slab of Si(111) whose top-layer atoms are each capped with one H, etch step (*Si)3Si• + COF2(g) → (*Si)3SiF + COF(g) (the dangling bond taking F from COF2), 1.15 nm² cell / RPBE//r²SCAN+rVV10 (remark: not checked against measurements) / reactant adsorption energy (negative if bound): 0.08 eV / reaction energy ΔEr (free reactants → free products): -0.47 eV / ΔE_rxn from isolated reactants to adsorbed products (before desorption): -0.42 eV / desorption energy of the gas-phase product: -0.05 eV
SiClI2 adsorbed on the Si-terminated NiSi2(111) surface / rev-vdW-DF2 (remark: this method missed its lab check) / ΔE_form (ref. HCl(g), SiH4(g), HI(g), H2(g)): -3.34 eV
near-interface Si dangling bond with three C back-bonds at SiO2 on both polar faces of 4H-SiC, in model 3, 0.6 Å into the 4H-SiC from interface 1, the Si face, (0001), of 4H-SiC against SiO2, total charge 0, reaction: Si-H → bare Si + H in a nearby bond / r2SCAN meta-GGA (remark: one path at one site in one model; the bonds that change differ from those named; only H's modes are counted; the same calculation in HSE06 missed its lab check) / zero-point vibrational energy (ZPVE) correction to the forward barrier height, with H: -0.003 eV / change in forward barrier height due to zero-point energy, deuterated: -0.002 eV / ΔE_ZPE,rev (H): -0.045 eV / zero-point energy correction to the reverse barrier for deuterium: -0.032 eV / reaction-energy shift from zero-point motion for ¹H: 0.042 eV / difference in zero-point energy between products and reactants, with deuterium: 0.030 eV
initially bare bixbyite Y2O3(111), after adsorbing 3.1 HF per nm², 1.94 nm² cell / rev-vdW-DF2//r²SCAN+rVV10 / vacuum level shift relative to the unmodified surface, referenced to the electrostatic potential deep in the slab: -0.76 eV
In-Zn-O in the amorphous phase (In:Zn at. ratio 1:3), O atom (bonded to 1 In and 3 Zn; 3.58 Å from the defect) at an O vacancy (charge +2; the missing O was bonded to 2 In and 2 Zn; nearest metals In at 2.1 Å, Zn at 2.6 Å, Zn at 2.6 Å, In at 2.7 Å and Zn at 3.2 Å) / r2SCAN meta-GGA (remark: not checked against measurements; a learned potential made the glass; includes a lasting rearrangement of the glass; without the cell's charged background, about 0.2 eV higher per unit of positive charge; with the core hole its sign may differ) / O 1s BE shift (initial state only) vs. mean O BE of the defect-free film: 0.06 eV / initial-state ΔBE(O 1s) vs. the same atom without the defect: -0.38 eV
gas-phase abstraction Ru(dmpd)2 + OH → Ru(CH3C(CH2)CHC(CH2)CH2)(dmpd) + H2O, dmpd: 2,4-dimethylpentadienyl / transition-state theory with Eckart tunneling on ωB97M-V//ωB97X-D3(BJ) (remark: not checked against measurements; overstated, as the saddle lies below the reactants) / log10 of the high-pressure-limit rate constant (cm³ molecule⁻¹ s⁻¹) at 100 °C: -10.2 / log10 of the high-pressure-limit rate constant (cm³ molecule⁻¹ s⁻¹) at 200 °C: -10.7 / log10 of the high-pressure-limit rate constant (cm³ molecule⁻¹ s⁻¹) at 300 °C: -11.0 / log10 of the high-pressure-limit rate constant (cm³ molecule⁻¹ s⁻¹) at 400 °C: -11.2
Mo–O bond scission in MoO* to give Mo* and O* on C-modified Mo(110) (7.1 C adatoms per nm²), 1.12 nm² cell / optB88-vdW//rev-vdW-DF2 (remark: the same calculation in rev-vdW-DF2 missed its lab check on clean surfaces' barriers; the surface itself rearranges; the layer rearranges into a higher form than its reference, and a lower one may exist; the layer has a lower arrangement that the search missed; the search may have missed a lower arrangement of the layer; may include a further rebuilding of the surface; only an estimate, as no saddle converged) / transition-state energy relative to the adsorbed reactant: 0.92 eV
bare Ru(0001) surface, reaction MoO2Cl2 → MoOCl2* + O* at a full inhibitor layer of 3-hexyne (bound by hexyne → C6H9* + ½ H2; 3.2 per nm²), 1.57 nm² cell / optB88-vdW//r²SCAN+rVV10 (remark: not checked against measurements; from a constrained structure, not a true saddle; the inhibitors move aside, over an unknown barrier; the top may be a constrained point on the way into the layer) / apparent barrier (transition state vs. separated reactants): 0.36 eV / TS energy on the inhibited surface relative to that on the uninhibited surface, each at its best site: 2.83 eV
amorphous form of InGaZnO4, 12 non-hydroxyl O atoms (those within 4 Å of the defect) at interstitial H (charge +1; as a hydroxyl; nearest metals Ga at 2.4 Å, Zn at 2.5 Å, In at 2.7 Å, Ga at 2.8 Å and In at 3.1 Å) / r2SCAN meta-GGA (remark: not checked against measurements; a learned potential made the glass; without the cell's charged background, about 0.2 eV higher per unit of positive charge) / average defect-induced change in the initial-state O 1s binding energy of the same atoms: 0.17 eV
diffusion of the Ti self-interstitial along the coincidence interface of C54 TiSi2(001) with two sheets of graphene, matched at 1:4 surface cells, rotated by 0.1°, graphene strained by -2.8% and -3.4%, with a the shortest axis and c the longest / RPBE+D4 (remark: the same calculation in r2SCAN missed its lab check; an idealized interface; the defect's lowest form includes an antisite, and might come apart; its dispersion energy is unsure) / migration barrier along [110]: 2.73 eV / migration barrier in the plane, perpendicular to [110]: 2.55 eV
hydroxylated ZrO2(-111) in the monoclinic phase, with 4.5 bridging OH/nm², reaction O-H* + Hf(MeCp)2Me2 → O-Hf(MeCp)2Me* + CH4 (Hf(MeCp)2Me2 = dimethylbis(methylcyclopentadienyl)hafnium), 1.33 nm² cell, gas at 10 Pa / transition-state theory on optB88-vdW//r²SCAN+rVV10 (remark: r2SCAN+rVV10 missed its lab check on sticking probabilities; a lower path may exist) / Arrhenius activation energy of the reaction from the adsorbed state at 250 °C: 0.43 eV / log10[k(250 °C)/s⁻¹] for the adsorbed precursor state reacting: 7.5 / common logarithm of the rate coefficient for the reverse process (per second) at 250 °C: -9.6 / log10 of the fraction of impinging molecules that react at 250 °C: -0.2
aqueous-phase reaction between H2O2 and GeH(GeH3)(SiH3)2 forming H2O and GeH(GeH3)(SiH3)(OSiH3), undissociated molecules at 1 mol/L in pure water, no explicit solvent / PBE0-D3(BJ)/SMD//B3LYP-D4 (remark: checked against only a few measurements) / Gibbs free energy of reaction at 25 °C: -391.3 kJ/mol
α-cristobalite SiO2(101) with 4.9 single silanols per nm², Hf atom (in C7H12HfN; bonded to H, N and 5 C, and to O of the surface) of the adsorbed product of the step O-Hf(C5H5)(NMe2)2* + H2 → O-HfH(C5H5)(NMe2)* + HNMe2 (earlier: HfCp(NMe2)3 binds at O-H and loses NMe2 as HNMe2), coverage 0.61 per nm² / r²SCAN on r²SCAN+rVV10 geometries (remark: the product may have lower forms) / ground-state partial charge on Hf from Bader analysis: 2.27 e / net Bader charge of the core-ionized hafnium atom, core-hole charge included: 2.22 e / increase in the adsorbate's Bader electron population with the core hole (an overestimate of the charge transfer): 0.22
the aqueous equilibrium [Ge(OH)4] + H2O2 ⇌ [Ge(HO2)(OH)3(H2O)], ligand, in any protonation state: peroxide / DLPNO-CCSD(T)/CBS//B3LYP-D4 plus ωB97M-V/SMD solvation with no outer waters (remark: not checked against measurements, and ωB97M-V/SMD's mean absolute error on binding constants is 8.1 log units) / log K at 25 °C: -7.2
Ge(111), with one H on each top Ge atom, etch step (*Ge)3GeH + HBr(g) → (*Ge)3GeBr + H2(g) (HBr replacing H), 1.25 nm² cell / r²SCAN+rVV10 (remark: not checked against measurements) / reactant adsorption energy (negative if bound): -0.14 eV / reaction energy ΔEr (free reactants → free products): -0.93 eV / ΔE_rxn from isolated reactants to adsorbed products (before desorption): -0.96 eV / desorption energy of the gas-phase product: 0.02 eV
amorphous oxide with a metal composition of In:Ga:Zn = 3:2:1, In atom (bonded to 6 O at 2.11 to 2.39 Å), defect-free, quenched sample 1 / HSE06 on r²SCAN geometries (remark: such values missed their lab check, which had only other elements; a learned potential made the glass) / ¹¹⁵In quadrupolar coupling constant C_Q: 175 MHz
c-BN, boron-on-nitrogen antisite, charge -2 / r2SCAN meta-GGA (remark: such values missed their lab check) / initial-state N 1s core-level shift (CLS) in binding energy vs. pristine bulk, mean over 11 atoms 2.6 Å from the defect centre: -1.60 eV
rutile TiO2 with 1 B for Ti and 1 interstitial H in 8 formula units, lowest arrangement found, stress-free, space group P1 / r²SCAN+rVV10 (remark: not checked against measurements) / average bond length dav of B: 1.388 Å / shortest bond distance involving boron: 1.372 Å / effective coordination number of B: 3 / maximum displacement of boron atoms from their ideal sites: 1.17 Å / average bond length dav of Ti: 1.940 Å / shortest bond distance involving titanium: 1.794 Å
wurtzite Al0.67Sc0.33N with Y on 12.5% of the cation sites, stress-free, one quasi-random Al26Sc16Y6N48 cell, uniform polarization reversal through the layered hexagonal structure / r²SCAN+rVV10 (remark: this method missed its lab check; real films switch at far lower fields) / homogeneous-switching coercive field from the path's steepest slope, forward: 12.5 MV/cm / theoretical intrinsic coercivity from the steepest slope of the polarization-reversal path, backward: 12.0 MV/cm
dissociation of adsorbed HCN into adsorbed CN and H on the Al/Ir-terminated IrAl(110) surface / harmonic transition-state theory on RPBE//rev-vdW-DF2 / decadic logarithm of the forward rate coefficient in s⁻¹ at 200 °C: 6.7 / decadic logarithm of the forward rate coefficient in s⁻¹ at 300 °C: 7.9 / decadic logarithm of the forward rate coefficient in s⁻¹ at 400 °C: 8.8 / log10 of the reverse reaction rate per site in s⁻¹ at unit coverages and 300 °C: 1.0 / log10 of the reactive uptake coefficient per gas-surface collision at T = 300 °C: -4.9
amorphous In-Ga oxide (In:Ga = 2:1), O atom (bonded to 4 In; 3.23 Å from the defect) at interstitial H (charge -1; as H on metal; nearest metals In at 1.9 Å, In at 1.9 Å, Ga at 2.5 Å, Ga at 2.6 Å and In at 3.2 Å) / LAK on r²SCAN geometries (remark: such values missed their lab check; a learned potential made the glass; usually not the lowest form at this charge; includes a lasting rearrangement of the glass) / ¹⁷O quadrupolar coupling constant C_Q: 2.05 MHz
Ti in place of one Co atom in the top plane of the ferromagnetic Co(0001) surface / rev-vdW-DF2 (remark: this method missed its lab check on pure metals) / incorporation energy of Ti in place of Co with respect to crystalline Ti and ferromagnetic crystalline Co: -0.83 eV / E_segr from a like site at 4.0 Å depth to this site (negative if exothermic): -0.17 eV
rhombohedral Na2Li5Sn4 (R-3m), r2SCAN structure / DFT (PBEsol) / (ρ₀λ)_a, constant mean free path: 25.4 ×10⁻¹⁶ Ω m² / c-axis ρ₀λ figure of merit in the constant-mean-free-path approximation: 340 ×10⁻¹⁶ Ω m² / ρ×λ figure of merit (constant mean free path, from the isotropic average of the conductivity tensor): 36.7 ×10⁻¹⁶ Ω m²
gas-phase ligand exchange MoCp(CO)2(NO) + AlCl3 → MoCl(CO)2(NO) + AlCpCl2 / PW6B95-D3(BJ)//ωB97X-D3(BJ) (remark: not checked against measurements) / TS enthalpy at 298 K relative to separated reactants (singlet pathway, step 1 of 2): 22.8 kJ/mol